DFT results

When Ga3PAs2 (space group P3m1) is calculated with GGA-PBE, the volume is 22.7 A^3/atom.